triclinic Cs5AuSn4 (space group No. 2) by TASK => theoretical smallest vertical gap minus fundamental gap at the TASK level 0.02 eV